First-principles data

Q: What does rev-vdW-DF2//r²SCAN+rVV10 give for butanethiol adsorbed on TiN (100), bare (supercell area of 1.16 nm²) (remark: not checked against measurements)?
A: The molecular adsorption energy (negative if bound) is -0.93 eV.